First-principles data

alpha-gallium oxide, lanthanum-for-gallium substitution (LaGa); r²SCAN with HSE06 band edges + a polaron self-interaction correction; zero phonon line (electron capture at charge +1) 3.56 eV; relaxation energy (electron capture at charge +1) 1.25 eV; mean phonon energy (electron capture at charge +1) 67 meV; lower bound on the Huang Rhys factor (electron capture at charge +1) 18.5; classical barrier to nonradiative capture (electron capture at charge +1) 1.08 eV; emission width at 300 K (electron capture at charge +1) 0.73 eV